Calculated properties

We ran LAK on r2SCAN geometries on an H atom (of a hydroxyl; nearest O at 0.983 and 1.94 Å; its O has Ga at 2.05 Å (which has 3 O), Zn at 2.11 Å (4 O), In at 2.34 Å (6 O)) at interstitial H (charge -1; as a hydroxyl; nearest metals Ga at 2.3 Å, Zn at 2.4 Å, Zn at 2.7 Å, In at 2.8 Å and Ga at 2.8 Å) in amorphous mixed oxide of indium, gallium and zinc in the atomic proportions 1:3:2 (remark: such values missed their lab check, which had only other elements; a learned potential made the glass; metals trap two of the electrons, and in HSE06 such forms are almost never as stable as charge +1; includes a lasting rearrangement of the glass) and found that its NQCC C_Q for ²H is 0.239 MHz and its η (EFG) is 0.08.
When an ordered monolayer of the phosphonic acid C11H23O3P (R-PO(OH)2 → RPO3H* + ½ H2, R = undec-10-enyl) on bare RuAl(110) surface is calculated with rev-vdW-DF2 (remark: not checked against measurements; r2SCAN+rVV10's magnetism here may be an artefact; a small difference, which magnifies errors), the energy change per molecule added on taking the packing density from 3.19 to 3.99 per nm² (negative if energy is released) is -2.4 eV.
We ran r²SCAN on beryllium substituting for silicon neighboring boron substituting for silicon in 4H-SiC (space group P6_3mc, #186) (4H polytype, charge -1, on the Si site with 4 C at 1.89 to 1.90 Å, atom: B with 4 C at 1.61 to 1.96 Å, part of the defect) and found that its ground-state q_Bader(B) is 1.70 e.
We ran r2SCAN on r2SCAN+rVV10 geometries on an N atom (bonded to 2 C and Ta, and to Hf of the surface; N-C 1.49 Å, N-Ta 2.08 Å, N-surface Hf 2.36 Å) of intact adsorbed Ta(NMe2)5 on fluorinated m-HfO2(-111) slab with 18.3 F atoms per nm² of surface (coverage 0.76 per nm²) (remark: the surface is metastable, as it has a lower form; a bond of the surface opens) and found that its Bader atomic charge q(N) in the electronic ground state is -1.28 e, its Q_Bader of N (final state, incl. core-hole charge) is -1.20 e and its Bader electrons gained by the adsorbate upon core-hole creation (overestimates the charge transfer) is 0.14.
We ran r2SCAN+rVV10 on a freestanding (001)-oriented ZrO2 thin film 6 cation layers thick, cut from the ferroelectric orthorhombic Pca2_1 phase (polar axis c, 1×2 cell, with 2 × (OH⁻ added on the positive face and H⁺ added on the negative face), doped with 1 Al for Zr and 1 F for O per 53 Å² cell, dopants in the middle layers) (remark: not checked against measurements) and found that its mean effective co-ordination number of aluminum is 4.7, its average bond length around aluminum is 1.884 angstrom, its average Bader charge of Al is 2.50 e, its mean cation coordination number of F is 2, its average bond length around fluorine is 2.110 angstrom and its average Bader charge of F is -0.79 e.
When a surface Ta atom (bonded to 5 N, and to C of the adsorbate; 0.4 Å below the adsorbate-free surface's top heavy atom; one of 2 alike) beside intact adsorbed W(CO)6 on clean, distorted cubic TaN(100) surface (coverage 0.65 per nm²) is calculated with r2SCAN ΔSCF on r2SCAN+rVV10 geometries (remark: its lab check passed, but had no case like this; the thin slab distorts; the surface is metastable, as it has a lower form; a lower magnetic state wasn't used; the slab is probably too thin, so it may be 0.4 eV off; its calibration, in a metal, may not carry over), the Ta 4f7/2 core-level binding energy relative to E_F (calibrated against one experimental peak) is 23.53 eV.
When the reaction Si2H6* → 2 SiH3* on Si-terminated Mo3Si(110) precovered with 5.9 I per nm² (1.35 nm² cell) is calculated with optB88-vdW//rev-vdW-DF2 (remark: the same calculation in rev-vdW-DF2 missed its lab check on clean surfaces' barriers; the layer rearranges into a higher form than its reference, and a lower one may exist), the E_a,app (from the gas-phase reactant) is 1.61 eV.
We ran r2SCAN+rVV10//rev-vdW-DF2 on SiHCl2 adsorbed on the silicon-terminated (112) face of tetragonal MoSi2 already covered with 5.6 iodine atoms per square nanometer (1.24 nm² cell) (remark: the same calculation in rev-vdW-DF2 missed its lab check on clean surfaces; the surface itself rearranges; the layer rearranges into a higher form than its reference, and a lower one may exist; the search may have missed a lower arrangement of the layer) and found that its formation energy referenced to gas-phase HCl, SiH4 and H2 is -1.66 eV.
We ran r²SCAN on interstitial F in InAl3P4 (space group P-43m) (an ordered alloy) and found that its Q_Bader(F), q = +1 is -0.90 e and its Q_Bader(F), q = -1 is -0.98 e.
When an interstitial O atom close to the interface of amorphous HfO2 with single-layer MoS2 (0.1 Å into the monolayer MoS2 from interface 2, bonded to 3 Hf at charge +2, bonded to 3 Hf at charge -2) is calculated with HISS (remark: one site in one model; a metastable level in HSE06; the defect moves or rebonds away from this site; its depth differs with its charge; the same calculation in HSE06 missed its lab check), the E_t − E_V (-1/-2, ML MoS2) is 1.26 eV.
When an adatom of Li on free-standing monolayer 1T-HfS2 is calculated with HSE06 (remark: depends on the cell's size; not checked against measurements), the binding energy of the free neutral atom to the sheet (positive if bound) is 2.59 eV.
When wurtzite CdS (P63mc) with Ga on 1.39% of the Cd sites (2.8×10²⁰ cm⁻³) (periodic array of neutral dopants, at the undoped r2SCAN+rVV10 lattice) is calculated with r²SCAN (remark: not checked against measurements), the mean normal strain (ε_xx + ε_yy + ε_zz)/3 on freeing the cell is -0.023 %, the lattice strain Δc/c₀ at zero stress is 0.047 %, the in-plane lattice strain (⊥ c) on relaxing the cell is -0.058 %, the linear lattice dilation per unit dopant density is -0.82 Å³ and the computed lattice-strain component of ΔE_g upon doping is 0.000 eV.
When the band of the umbrella of CH3 bonded to C (mixed with the wag of CH2 bonded to C and N; 2 modes per cell) at the reacting site before the step O-H* + O-SiH2(NEt2)* → (O)2SiH2* + HNEt2 (earlier: SiH2(NEt2)2 binds at O-H and loses NEt2 as HNEt2) on amorphous InGaZnO4 with 6.9 OH per nm² (1.2 nm² cell) is calculated with GGA-PBEsol (remark: such values missed their lab check in r2SCAN+rVV10; one small patch, and a learned potential made the glass), the mean harmonic wavenumber weighted by IR intensity is 1335 1/cm.
We ran HSE06 + transition-state theory with a kT/h prefactor on V_N near the interface of coherently strained Al0.25Ga0.75N on GaN(0001) (3.5 Å into the Al0.25Ga0.75N from interface 1, the Ga face, (0001), of GaN against Al0.25Ga0.75N, total charge +1, reaction: the N vacancy + H2 → 2 H on its cations) (remark: one path at one site in one model; the H2 is bound to the site; not checked against measurements) and found that its log10(k_rev/s⁻¹) with zero-point energy correction at 125 °C is -9.6 and its log10(k_rev/s⁻¹) with zero-point energy correction at 400 °C is -0.2.
When the gas-phase ion-pair formation e⁻ + ZrCl(NMe2) → ZrCl⁻ + NMe2⁺ (rearranged) + e⁻ is calculated with ωB97M-V//ωB97X-D3(BJ) (remark: not checked against measurements; a ground state's spin is unsure), the reaction threshold energy from thermochemistry at 0 K is 8.59 eV.
When the surface reaction SiH2Cl2(ad) → SiH2Cl(ad) + Cl(ad) on the Si termination of C54-TiSi2(111) in the presence of 5.9 preadsorbed I atoms per nm² (1.36 nm² cell) is calculated with RPBE//rev-vdW-DF2 (remark: the layer has a lower arrangement that the search missed; the surface itself rearranges; counts from the reactant's rearranged layer; the saddle is mainly another motion than the bond's breaking; it binds differently on the clean surface; the clean surface's value is doubtful), the TS energy shift, covered minus clean surface, gas-referenced is 1.68 eV.
When the reactant complex (RC) of the oxidative addition NiCl2(g) + GeH4(g) → NiH(GeH3)Cl2(g) (triplet) is calculated with r2SCAN-D4//ωB97X-D3(BJ) (remark: not checked against measurements), the 298 K enthalpy referenced to the isolated reactants is -31.1 kJ/mol.
We ran collision theory for hard spheres 5 Å across on the gas-phase ligand exchange W(CH3)2F4 + Al(CH3)3 → W(CH3)3F3 + Al(CH3)2F (remark: not checked against measurements; no saddle was found, and the real rate may be far lower; a second search found a slower path, over a saddle) and found that its log10 of an upper limit on the rate constant (cm³ molecule⁻¹ s⁻¹) at 100 °C in the high-pressure limit is -9.5, its log10 of an upper limit on the rate constant (cm³ molecule⁻¹ s⁻¹) at 200 °C in the high-pressure limit is -9.5, its log10 of an upper limit on the rate constant (cm³ molecule⁻¹ s⁻¹) at 300 °C in the high-pressure limit is -9.4 and its log10 of an upper limit on the rate constant (cm³ molecule⁻¹ s⁻¹) at 400 °C in the high-pressure limit is -9.4.
We ran GGA-PBEsol on layered hexagonal (held flat) AlN with Ca on 8.33% of the cation sites and Zr on 8.33% of the cation sites (clamped to the wurtzite phase's (0001) plane at 0% biaxial strain, one quasi-random Al40Ca4Zr4N48 cell) (remark: not checked against measurements) and found that its a-axis length is 3.213 angstrom and its cell parameter c is 4.539 angstrom.
When the elementary step CH3C(O)2CHC(CH3)O* + O* → CH3C(O)2CHC(CH2)O* + OH* on Ir(100) is calculated with rev-vdW-DF2 (remark: this method missed its lab check), the barrier height from the separately adsorbed reactants is 0.89 eV.
We ran r²SCAN on polar orthorhombic (Pca21) HfO2 with Sc on 12.5% of the cation sites and compensating vacancies on 3.12% of the O sites ((111) film at +2% biaxial strain, one quasi-random Hf28Sc4O62 cell, uniform polarization reversal through the tetragonal structure) (remark: not checked against measurements; the tetragonal structure is distorted) and found that its energy barrier to polarisation reversal, ΔE_b is 39.8 meV per formula unit, its energy of the polarization-reversed state with respect to the starting state, for a fixed dopant arrangement is 14.0 meV per formula unit and its P_s along c (ΔP/2) is 40.1 μC/cm².
We ran r2SCAN-D4//ωB97X-D3(BJ) on gaseous Mo(SiH3O)2(acac)2 (acac: acetylacetonate) (remark: the singlet is spin-contaminated, so the true gap may be twice this) and found that its spin-state splitting (singlet minus triplet) is 36.6 kJ/mol.
When the dissociation of adsorbed CH3C(CH2)N into adsorbed CH2C(CH2)N and H on Ni/Si-terminated NiSi(010) (b < a < c setting) is calculated with optB88-vdW//rev-vdW-DF2 (remark: the same calculation in rev-vdW-DF2 missed its lab check), the activation energy from the adsorbed reactant is 0.77 eV.
We ran r²SCAN on BAs (space group F-43m) (under a constant hydrostatic tension of 2 GPa, in tension along [100], other stresses relaxed, stress and strain counted from the hydrostatic state) and found that its d(B–As) of the most stretched bond at tensile strain ε = 0% is 2.083 angstrom, its d(B–As) of the most stretched bond at tensile strain ε = 1% is 2.087 angstrom, its d(B–As) of the most stretched bond at tensile strain ε = 2.5% is 2.095 angstrom, its d(B–As) of the most stretched bond at tensile strain ε = 5% is 2.109 angstrom, its d(B–As) of the most stretched bond at tensile strain ε = 7.5% is 2.123 angstrom and its d(B–As) of the most stretched bond at tensile strain ε = 10% is 2.140 angstrom.
We ran HSE06 on hafnium substituting for aluminum neighboring calcium substituting for aluminum in wurtzite AlN (space group P6_3mc, #186) (charge -1, spin 1/2, about C1 symmetry, nucleus: N with 4 Al at 1.87 to 1.90 Å, 3.59 Å from the atom with the most spin) and found that its net p-electron spin within the atom's projector augmented-wave sphere is 0.017 electrons.
We ran DD-PBE0 on HSE06 geometries on lithium substituting for magnesium neighboring lithium substituting for magnesium in MgO (space group Fm-3m, #225) (charge -1, spin 1/2, about C2v symmetry, nucleus: Mg with 6 O at 2.04 to 2.13 Å, 2.1 Å from the atom with the most spin, mean of 2 alike) (remark: HSE06, which gave the structure, may spread the hole too far; the isotropic part lacks core polarization) and found that its isotropic part of the ²⁵Mg hyperfine tensor is 3.73 MHz and its ²⁵Mg axial hyperfine parameter b (A∥ = a + 2b) is -0.67 MHz.
We ran PBE0-D3(BJ)//ωB97X-D3(BJ) on the vapor-phase silylation Cu(acac)2 + SiH2Cl2 → Cu(SiHCl2)(acac) + Hacac (Hacac: acetylacetone (enol), acac: acetylacetonate) (remark: not checked against measurements) and found that its enthalpy of the doublet transition state relative to the separated reactants at 298 K is 117.0 kJ/mol.
We ran harmonic transition-state theory on rev-vdW-DF2 on the reaction Mo(CH3C(O)CC(CH3)O)(acac)* → Mo(acac)* + CH3C(O)CC(CH3)O* on Mo(110) precovered with 11.4 O per nm² (1.75 nm² cell, acac: acetylacetonate) (remark: this method missed its lab check on clean surfaces' barriers; the layer has a lower arrangement that the search missed; the layer rearranges into a higher form than its reference, and a lower one may exist; the barrier may be too low, as DFT didn't follow the whole path) and found that its 300 °C reverse rate constant per site at unit coverages, log10(k/s⁻¹) is -11.8.
When an O atom (of a hydroxyl; neighbours Ga at 1.87 Å (which has 4 O), In at 2.18 Å (5 O); H at 0.990 Å; 0.99 Å from the defect) at interstitial H (charge +1; as a hydroxyl; nearest metals In at 2.5 Å, Ga at 2.5 Å, Zn at 2.9 Å, In at 2.9 Å and In at 3.1 Å) in amorphous mixed oxide of indium, gallium and zinc in the atomic proportions 5:1:3 is calculated with r2SCAN with a full core hole (remark: such values missed their lab check; a learned potential made the glass; includes a lasting rearrangement of the glass), the shift in the O K-edge absorption threshold with respect to the same atom without the defect is 1.94 eV and the O K-edge XANES centroid shift (same atom, with defect minus without) is 1.32 eV.
When the removal of one surface atom as GeBr2(g) on H-capped Ge(100)-(2×1) dimer surface, one H per dimer atom, after Br substitution of 6.3 H per square nanometre (1.28 nm² cell) is calculated with rev-vdW-DF2//r2SCAN+rVV10 (remark: not checked against measurements; an upper bound), the E_rem, lowest value among the sites found, any ligands sourced from the surface is 2.72 eV.
When silicon substituting for yttrium neighboring nitrogen substituting for oxygen in cubic Y2O3 (charge +3, spin 1/2, on the Y site with 6 O at a mean 2.28 Å, about C1 symmetry, nucleus: Y with 6 O at 2.18 to 2.47 Å, 3.37 Å from the atom with the most spin) is calculated with HSE06 (remark: the isotropic part lacks core polarization), the ⁸⁹Y isotropic hyperfine coupling constant is -5.92 MHz and the anisotropic ⁸⁹Y hyperfine parameter b (A∥ = a + 2b) is -0.86 MHz.
When technetium substituting for tin in rutile SnO2 (charge 0, spin 3/2, about D2h symmetry, nucleus: Tc with 6 O at 2.02 to 2.03 Å, part of the defect and with the most spin) is calculated with HSE06 (remark: not checked against measurements), the e²qQ/h of ⁹⁹Tc is -14.4 MHz and the quadrupole asymmetry parameter is 0.18.